Calculated properties

In_3 on fully CH3-terminated Si(111) (one CH3 on each top Si atom), lowest-energy flat-lying configuration by r2SCAN+rVV10 → shortest In-In distance within the cluster 2.90 Å, shortest distance to a surface H atom 3.15 Å, net Bader charge on the cluster 0.08 e, net Hirshfeld spin moment on the cluster 2.8 μB, adhesion energy against the free cluster frozen in this shape (positive if bound) 0.39 eV
In_3/InP(110) (clean surface), lowest-energy flat-lying configuration by r2SCAN+rVV10 (remark: the flat form isn't level) → shortest In-In distance within the cluster 3.10 Å, shortest distance to a surface P atom 2.69 Å, net Bader charge on the cluster 1.01 e, net Hirshfeld spin moment on the cluster 0.4 μB, adhesion energy against the free cluster frozen in this shape (positive if bound) 4.34 eV
4-atom In cluster on bare β-Mo2N(001), minimum-energy piled-up or vertical arrangement by PBEsol → shortest In-In distance within the cluster 2.84 Å, shortest distance to a surface N atom 2.38 Å, net Bader charge on the cluster 0.04 e, net Hirshfeld spin moment on the cluster 0.0 μB, adhesion energy against the free cluster frozen in this shape (positive if bound) 7.51 eV
cluster of 2 indium atoms on hydroxylated monoclinic HfO2(-111) with 2.3 terminal OH per nm² and 2.3 bridging OH per nm², lowest-energy flat-lying configuration by r2SCAN+rVV10 → shortest In-In distance within the cluster 3.42 Å, shortest distance to a surface O atom 2.35 Å, net Bader charge on the cluster 0.43 e, net Hirshfeld spin moment on the cluster 0.0 μB, adhesion energy against the free cluster frozen in this shape (positive if bound) 2.19 eV
In_6/TiO2(110) (rutile, clean surface), lowest-energy flat-lying configuration by r2SCAN+rVV10 (remark: depends on the slab's thickness; the flat form isn't level) → shortest In-In distance within the cluster 3.06 Å, shortest distance to a surface O atom 2.24 Å, net Bader charge on the cluster 2.82 e, net Hirshfeld spin moment on the cluster 0.3 μB, adhesion energy against the free cluster frozen in this shape (positive if bound) 6.74 eV
In_5/TiC(100) (clean surface), lowest-energy flat-lying configuration by r2SCAN+rVV10 → shortest In-In distance within the cluster 2.98 Å, shortest distance to a surface C atom 2.34 Å, net Bader charge on the cluster 0.81 e, net Hirshfeld spin moment on the cluster 0.0 μB, adhesion energy against the free cluster frozen in this shape (positive if bound) 6.94 eV